First-principles data

crystal; space group; case; method; remark; result
HfTi2Pt4Sb4; I-42m; Ta at the Ti position, 1 in 8; BEEF-vdW; doubtful; "total magnetization of the cell 0.464 μB; maximum spin magnetic moment on a single atom 0.110 μB"
ordered Mg0.25Cd0.75S0.25Se0.75; Cm; (0 1 0) slab, 6.4 Å film; r²SCAN; -; ionization energy 6.19 eV
MgIn4Ga4; I4/mmm; -; HSE; doubtful; D(E) averaged from about 0.2 eV below to about 0.2 eV above EF 0.334 states/eV per atom
T′-La2CuO4; I4/mmm; -; HSE03; doubtful: the average over energy may be far from the value at the Fermi level itself, and can even change the other way; D(E) averaged from about 0.4 eV below to about 0.4 eV above EF 0.099 states/eV per atom
Ti4CuGa5; P4/m; (1 1 0) slab, 4.4 Å film; r²SCAN; -; "mean nearest-neighbour distance 2.591 angstrom; separation of the film's two opposite outermost atomic planes 3.286 angstrom; minimum distance between any two atoms 2.512 angstrom"
RuPt; P4/nmm; Zn substituting for Pt, 1 in 16; r²SCAN; -; ΔE_sub -0.43 eV
CuZnP2O7; C2; As at the O position (site 1 of 4), 1 in 28; r2SCAN+rVV10; -; "total magnetization of the cell 3 μB; maximum spin magnetic moment on a single atom 0.732 μB"
La2Ir4CuAs3; P-4m2; neutral La-site vacancy, 30-atom cell, from the pure elements; MACE-MPA-0 (machine-learned potential); -; formation energy E_f 4.45 eV
RaB2SnO6; R-3; neutral Sn-site vacancy, 40-atom cell; optB88-vdW; -; "total magnetization of the cell 4 μB; maximum spin magnetic moment on a single atom 0.392 μB"
MgPbSSe; P-6m2; (11-20) slab, 9.9 Å film; MS2; -; calculated bandgap energy 1.23 eV
GaS; C2/m; sheet, 1 layer; HSE06+D3(BJ); -; me* 0.31 m_e
FePtSb6; C2/m; Co at the Pt position, 1 in 4; GGA-PBEsol; doubtful: the moment doesn't fit the electron count, so bands are partly filled on this k-mesh; "total magnetization of the cell 0.750 μB; maximum spin magnetic moment on a single atom 0.212 μB"
LaRh2Zn3; P6/mmm; -; HSEsol; -; D(E) averaged from about 0.4 eV below to about 0.4 eV above EF 0.384 states/eV per atom
SnGe11; P1; -; optPBE-vdW; -; D(E) averaged from about 0.4 eV below to about 0.4 eV above EF 0.046 states/eV per atom
NaRhS2; R-3m; neutral O interstitial, 28-atom cell; GGA-PBEsol; -; "calculated maximum gap around the Fermi energy 0.946 eV; calculated electronic gap between occupied and empty levels 0.946 eV"
SnPo; F-43m; (110) surface, 5.1 Å film; HSE; doubtful: it includes the strain energy of another functional's geometry; surface energy 0.07 J/m²
BiPO4; Cmcm; (100) surface, 10.5 Å film; GGA-PBEsol; -; ionization energy 7.39 eV
InGa4Bi; P6/mmm; (11-20) slab, 11.8 Å film; PET-OMat-S (machine-learned potential); -; surface energy 0.34 J/m²
ScInS3; P21/m; 2D sheet, 2 layers; HSE06+D3; -; electron affinity (EA) 4.11 eV
K4PtP2; R-3m; Ba at the K position (6-fold site), 1 in 16; SG4; doubtful: it includes the strain energy of another functional's geometry; ΔE_sub -1.33 eV
FePd2Ni5; I4/mmm; (1 0 0) slab, 9.1 Å film; HSE; -; calculated bandgap energy 0.00 eV
Ca6AuSb2; -; film, in (10-10) orientation,, about 14 Å thick (on the ordered crystal's own axes), with La for the outermost Ca; r²SCAN; -; E_vac − EF 2.70 eV
Pt2AgB; P21/m; -; r²SCAN; -; calculated bandgap energy 0.00 eV
V2Mo; I4/mmm; (110) surface, 12.8 Å film; mBEEF; -; D(E) averaged from about 0.2 eV below to about 0.2 eV above EF 1.152 states/eV per atom